DFT results

| crystal | space group | system | theory | remark | result | measured |
|---|---|---|---|---|---|---|
| orthorhombic-I HfO<sub>2</sub> | Pbca | (001) surface plane, film thickness 15.1 Å | HSE06 | - | CBM depth below vacuum 3.38 eV | HfO2 (phase not stated): electron affinity 2.7 eV |
| Ga<sub>5</sub>P<sub>2</sub>AsSb<sub>2</sub> | Cm | As<sub>Sb</sub><sup>0</sup> (site 1 of 2), periodic cell with 30 atoms | GGA-PBEsol | - | average displacement of first-nearest-neighbor atoms away from the defect site -0.133 Å; maximum host-atom displacement 0.151 Å | - |
| β1-Cu<sub>3</sub>Al | Fm-3m | Al<sub>Cu</sub><sup>0</sup> (next to 8 Cu), periodic cell with 32 atoms | GGA-PBEsol | - | density of states within about 0.4 eV of the Fermi energy 0.274 states/eV per atom | - |
| Cd10SeSTe8 | Cm | - | GGA-PBE | - | average volume per atom 34.5 Å^3/atom | - |
| A15 Mo<sub>3</sub>Ir | - | - | rSCAN | - | density of states within about 0.4 eV of the Fermi energy 1.084 states/eV per atom | - |
| Ta<sub>3</sub>CN<sub>2</sub> | P-6m2 | Sb<sub>Ta</sub> (next to 6 N), 1 out of 12 | GGA-PBE | - | density of states within about 0.4 eV of the Fermi energy 0.371 states/eV per atom | - |
| TaNb3S8 | Cmmm | (100) surface, 8.5 Å film | r²SCAN | - | surface formation energy 0.38 J/m2 | - |
| Ru | Fm-3m | V<sub>Ru</sub><sup>0</sup>, 27-site supercell, all Δμ = 0 relative to the elemental phases | GGA-PBEsol | - | ΔE<sub>f</sub> 2.78 eV | - |
| MoW2Se3Te3 | Cm | - | MS2 | doubtful: it includes the strain energy of another functional's geometry | ΔH<sub>f</sub> -0.37 eV per atom | - |
| InGaAlAs<sub>3</sub> | Cm | (010) surface plane, film thickness 4.2 Å | HSE06@PBE | - | calculated min. direct gap 2.464 eV | - |
| MoGeSi | I4mm | - | AM05 | - | density of states within about 0.4 eV of the Fermi energy 0.175 states/eV per atom | - |
| ordered Hf<sub>0.5</sub>Zr<sub>0.5</sub>O<sub>2</sub> | Pmmn | (100) surface plane, film thickness 5.4 Å | HSE06@PBE | - | calculated min. direct gap 4.318 eV | - |